When Sc2CuAu2ZnAl2 (space group P-4m2, tetragonal) is calculated with r2SCAN, the interband ε2 (3 eV) is 12 and the interband ε2 (5 eV) is 8.5.
We ran r2SCAN on BaCu2GeS4 (space group P3121, trigonal) and found that its mean Bader charge (Ba) is 1.50 e, its mean Bader charge (Cu) is 0.51 e, its mean Bader charge (Ge) is 1.37 e and its mean Bader charge (S) is -0.97 e.
We ran r2SCAN+rVV10 on C26H38N4O8P2 (space group P-1, triclinic) and found that its electrons per atom (filled shells, O 2p) is 5.0, its band centre from the valence band top (filled shells, O 2p) is -3.50 eV, its electrons per atom (filled shells, N 2p) is 3.2 and its band centre from the valence band top (filled shells, N 2p) is -5.88 eV.
When PbHgO (space group P4/nmm, tetragonal) is calculated with r2SCAN+rVV10, the interband onset is 1.91 eV, the sunlight absorbed by an opaque piece is 66 %, the daylight through a 10 nm film is 46 %, the width of hyperbolic range is 0.00 eV and the mean interband ε2 from 800 to 2500 nm is 0.01.